Calculated properties

Task: estimate the HSE06 result for substitutional Si on the C site near the SiO$_2$/4H-SiC(1-100) interface (d = 0.2 Å from interface 1 into a-SiO$_2$, first shell 1 O / 3 Si) (remark: one site in one model; this method missed its lab check).
Answer: isotropic Si-29 hyperfine coupling constant of the atom with the largest spin density, charge state +1 -43.9 MHz